Simulation summary

MgPtAl₂ [No. 63], element: Pt
functional: PET-MAD, harmonic, on a structure that the potential relaxed and DFT didn't
root-mean-square displacement of Pt along one axis at 298 K by a learned potential: 0.085 Å